- Sc8CoIr [P-1]: BLYP (remark: doubtful: it includes the strain energy of another functional's geometry) mixing energy relative to Sc4Co and Sc4Ir in the I4/m structure -1.777 meV per atom